Calculated properties

r2SCAN+rVV10 run on centrosymmetric tetragonal P42/nmc HfO2 with S on 3.12% of the anion positions, relaxed lattice, Hf32O62S2 simulation cell (remark: the tetragonal cell is distorted, and is tetragonal only on average) finished: mean Born effective charge on Hf atoms = 5.24 e, mean Born effective charge on O atoms = -2.64 e, mean Born effective charge on S atoms = -1.93 e